Calculated properties

crystal, symmetry, system, functional, remark, result
Ba2Cu4Sn3Bi, P-4m2, "+2% biaxial strain in the (100) plane, other dimensions held", PBEsol, -, strain energy E_s 7.953 meV per atom; mean in-plane stress σ_∥ (positive = tensile) 2.551 GPa
Mn3Ir13, Amm2, -, r2SCAN, not the ground state, net spin moment 0.55 μ_B/atom
Ga6N2P3As, P3m1, +3% shear strain between [1-100] and [0001], r2SCAN, -, average nearest-neighbor distance ⟨d_NN⟩ 2.174 Å; minimum first-shell distance around P 2.285 Å; maximum first-shell bond length around phosphorus 2.353 Å
MoSe3, Cmcm, -, HSE06, -, calculated VBM–CBM gap 0.00 eV